1. aqueous species In(NO3)(H2O)5²⁺, octahedral, singlet, ligand bound by 1 O; ligand, in any protonation state: nitrate: ωB97M-V/SMD//B3LYP-D4 with no outer waters IAO charge on In 1.73 e, q_IAO(NO3 ligand) -0.70 e, IAO charge per coordinated H2O (avg.) 0.19 e, most positive IAO partial charge among the hydrogen atoms 0.451 e
2. aqueous species InI(H2O)5²⁺, six-coordinate octahedral, total spin 0: ωB97M-V/SMD//B3LYP-D4 with no outer waters IAO charge on In 1.43 e, IAO atomic charge of the iodine ligand -0.34 e, IAO charge per coordinated H2O (avg.) 0.18 e, most positive IAO partial charge among the hydrogen atoms 0.445 e